Computed values

Within HISS, ScMnGe (P$\bar{6}$2m) is found to have a V/N of 18 Å^3/atom.